First-principles data

Q: What does GGA-PBEsol give for tetragonal YScSb (space group #129)?
A: The N(E) within ~0.2 eV of E$_F$ is 0.867 states/eV per atom, the G$_H$ is 44.99 GPa, the VRH-averaged elastic modulus E is 112.8 GPa, the elastic stiffness constant C$_{11}$ is 118.8 GPa, the elastic stiffness constant C$_{12}$ is 61.09 GPa and the elastic stiffness constant C$_{13}$ is 42.27 GPa.

Q: What does GGA-PBEsol give for Li2CdI4 (space group P-42m) (-1.2% biaxial strain in the (001) plane)?
A: The V/N is 35.1 Å3/atom.

Q: What does GGA-PBEsol give for orthorhombic AlB$_2$N$_3$ (space group #44) (-0.5% uniaxial strain along [010])?
A: The V/N is 7.2 Å3/atom.

Task: estimate the HSE result for tetragonal Nb$_2$Mn (space group #140).
Answer: elastic stiffness constant C$_{13}$ 71.48 GPa, elastic stiffness constant C$_{33}$ 241.9 GPa, elastic stiffness constant C$_{44}$ 55.66 GPa, largest local spin magnetic moment μ$_{spin}$ 3.352 μ_B, Poisson's ratio from the Hill-averaged bulk and shear moduli 0.336 and longitudinal wave velocity of the polycrystalline aggregate 4.891 km s⁻¹

Q: What does GGA-PBEsol give for orthorhombic BaMn$_2$Sb$_2$ (space group #69) (remark: doubtful)?
A: The N(E) within ~0.4 eV of E$_F$ is 0.842 states/eV per atom.

Q: What does r²SCAN give for orthorhombic Ca$_2$MgPAs (space group #36)?
A: The enthalpy of formation is -1.26 eV atom⁻¹.

Q: What does vdW-DF3-opt1 give for rhombohedral Ba$_2$AsI (space group #160)?
A: The computed band gap is 1.34 eV.

Task: estimate the r²SCAN result for monoclinic Ca$_3$AlGa$_2$Si$_2$NbO$_{14}$ (space group #5).
Answer: lowest optical-branch frequency at the BZ center (negative for an imaginary mode) 58.13 1/cm, relative permittivity ε$_r$ (electronic contribution, averaged over directions) 3.288 and orientationally averaged refractive index in the long-wavelength limit 1.813